Calculated properties

one S atom on free-standing graphene with a four-atom hole (one C and its three neighbours); HSE06-D3(BJ) on r²SCAN+rVV10 geometries (remark: r2SCAN+rVV10 missed the one such barrier measured; bonds of the sheet break open; partly strain, at r2SCAN+rVV10's lattice constant); energy relative to the free atom (at the transition state for passing through) -5.20 eV; energy relative to an adatom on the pristine sheet (at the transition state for passing through) -4.67 eV